Formula  Case  Method  Remark  Result
HfO2:N,F in the polar Pca21 orthorhombic phase, 1.56% N and 1.56% F anion-site substitution  stress-free, Hf32O62NF cell, lowest unconstrained path found for polarization reversal in 32 formula units  r2SCAN+rVV10  -  volume per cation site at the transition state 32.93 Å³; calculated VBM–CBM gap (at the transition state) 4.57 eV
antipolar orthorhombic (Pbca) HfO2 co-doped with 3.12 cat.% Ca and 6.25 cat.% Ta  stress-free, one quasi-random Hf29Ta2CaO64 cell  r2SCAN+rVV10  -  volume per cation 32.88 Å³
planar-constrained hexagonal h-AlN with 8.33% of the cations replaced by Zn and 8.33% by Zr  clamped to the wurtzite phase's (0001) plane at +3% biaxial strain, one quasi-random Al40Zn4Zr4N48 cell  r2SCAN+rVV10  -  volume per cation 20.15 Å³; axial ratio c/a 1.344; (σxx + σyy)/2 with z along the plane normal, tensile positive -10.5 GPa
GaN (wurtzite), Sr content 8.33% and Hf content 8.33% of cation sites  stress-free, one quasi-random Ga40Sr4Hf4N48 cell  r2SCAN+rVV10  -  volume per cation 24.44 Å³; axial ratio c/a 1.604; mean wurtzite u value 0.3811
Al0.75Sc0.25N (wurtzite), Ca content 4.17% and Hf content 4.17% of cation sites  stress-free, one quasi-random Al32Sc12Hf2Ca2N48 cell, uniform polarization reversal through the layered hexagonal structure  r2SCAN+rVV10  -  volume per cation site at the transition state 22.27 Å³; (c/a)_TS 1.286; calculated VBM–CBM gap (at the transition state) 2.18 eV
Lu-substituted polar orthorhombic HfO2 with Lu on 6.25% of cation sites and 1.56% of the O sites vacant to compensate it  (111) film at 0% biaxial strain, one quasi-random Hf30Lu2O63 cell  r2SCAN+rVV10  -  volume per cation 33.39 Å³; average polar anion displacement relative to the fluorite structure 0.273 angstrom; (σxx + σyy)/2 with z along the plane normal, tensile positive 0.2 GPa
Al-substituted polar orthorhombic HfO2 with Al on 12.5% of cation sites and 3.12% of the O sites vacant to compensate it  clamped to the polar phase's (111) plane at 0% biaxial strain, in its own lowest orientation, one quasi-random Hf28Al4O62 cell  r2SCAN+rVV10  -  volume per cation 32.69 Å³; (σxx + σyy)/2 with z along the plane normal, tensile positive -0.9 GPa
wurtzite AlN with Zr on 6.25% of the cation sites and compensating vacancies on 2.08% of the cation sites  (0001) film at 0% biaxial strain, one quasi-random Al44Zr3N48 cell, lowest unconstrained path found for polarization reversal in 48 formula units  r2SCAN+rVV10  -  volume per cation site at the transition state 21.45 Å³; (c/a)_TS 1.586; calculated VBM–CBM gap (at the transition state) 2.59 eV
polar orthorhombic (Pca21) HfO2 with Gd on 6.25% of the cation sites and compensating vacancies on 1.56% of the O sites  (001) film at +3% biaxial strain, one quasi-random Hf30Gd2O63 cell, lowest unconstrained path found for polarization reversal in 32 formula units  r2SCAN+rVV10  4f levels left out  volume per cation site at the transition state 35.16 Å³; calculated VBM–CBM gap (at the transition state) 3.83 eV
tetragonal ZrO2 (P42/nmc) with cation sites 3.12% occupied by Sr and O sites 1.56% vacant for compensation and 3.12% vacant uncompensated  stress-free, one quasi-random Zr31SrO61 cell  r2SCAN+rVV10  -  volume per cation 33.67 Å³
polar orthorhombic (Pca21) Hf0.5Zr0.5O2 with Zn on 3.12% of the cation sites and compensating vacancies on 1.56% of the O sites  clamped to the polar phase's (001) plane at +2% biaxial strain, in its own lowest orientation, one quasi-random Zr16Hf15ZnO63 cell  r2SCAN+rVV10  -  volume per cation 34.24 Å³; (σxx + σyy)/2 with z along the plane normal, tensile positive 5.7 GPa
polar o-Hf0.5Zr0.5O2 co-doped on the cation sublattice with Zn (6.25%) and W (6.25%)  stress-free, one quasi-random Hf14Zr14Zn2W2O64 cell, uniform polarization reversal with the polar and spacer layers swapping roles  r2SCAN+rVV10  another path to the same state is lower  volume per cation site at the transition state 35.24 Å³; calculated VBM–CBM gap (at the transition state) 3.04 eV
polar orthorhombic ZrO2 (space group 29) with a cation-site Sn fraction of 6.25%  (111) film at -2% biaxial strain, one quasi-random Zr30Sn2O64 cell  r2SCAN+rVV10  -  volume per cation 33.07 Å³; average polar anion displacement relative to the fluorite structure 0.302 angstrom; (σxx + σyy)/2 with z along the plane normal, tensile positive -8.3 GPa
Pr-substituted polar orthorhombic HfO2 with Pr on 6.25% of cation sites and 1.56% of the O sites vacant to compensate it  stress-free, one quasi-random Hf30Pr2O63 cell, uniform polarization reversal with the polar and spacer layers swapping roles  r2SCAN+rVV10  another path to the same state is lower; 4f levels left out  volume per cation site at the transition state 35.59 Å³; calculated VBM–CBM gap (at the transition state) 4.01 eV
planar-constrained hexagonal h-GaN with 4.17% of the cations replaced by Sr and 4.17% by Si  stress-free, one quasi-random Ga44Sr2Si2N48 cell  r2SCAN+rVV10  -  volume per cation 22.59 Å³; axial ratio c/a 1.409
polar orthorhombic (Pca21) ZrO2  (101) film at -3% biaxial strain, uniform polarization reversal with the polar and spacer layers swapping roles  r2SCAN+rVV10  -  volume per cation site at the transition state 33.87 Å³; calculated VBM–CBM gap (at the transition state) 4.62 eV